Crystal; Space group; Theory; Remark; Mixing energy relative to InPS2Se2 and InAsS2Se2 in the C2 structure [meV per atom]
In2AsPS4Se4; C2; rSCAN; doubtful: it includes the strain energy of another functional's geometry; 0.790
In4As3PS8Se8; C2; hybrid DFT (HSE06); doubtful: it includes the strain energy of another functional's geometry; 0.380